Calculated properties

ZrTiO$_4$ (zirconium titanate) (Pmc2$_1$)
functional: revPBE0
optical transition energy (median): 9.380 eV

Cd$_2$Sr$_3$P$_4$ (C2/m), point defect Ge$_{P}$ (8-fold site), site fraction 1/16
functional: HSE06
remark: doubtful: it includes the strain energy of another functional's geometry
ΔE$_{sub}$: 1.2 eV

YSO (Cmce), neutral Cu interstitial, 36-atom cell
functional: r2SCAN+D3(BJ)-ATM
remark: doubtful
net spin magnetic moment per cell: 0.333 Bohr magnetons
highest spin magnetic moment among all atomic sites: 0.093 Bohr magnetons

Mn2CoSb (F-43m)
functional: PBEsol
volume: 13 A^3/atom

tetragonal STO, point defect Ba$_{Sr}$, site fraction 1/8
functional: r2SCAN
ΔE$_{sub}$: 0.3 eV

La4AgZn2Al (R-3m), Ga substituting for Al, 1 in 4
functional: r2SCAN+D3(BJ)-ATM+SOC
density of states within about 0.4 eV of the Fermi energy: 0.902 states/eV per atom

AlFe$_3$Nb$_2$ (P6$_3$/mmc)
functional: HSE06
net magnetization: 1.0 μB/atom

Si$_4$CGe$_3$ (I$\bar{4}$2m)
functional: PBEsol
E$_{form}$: 0.1 eV per atom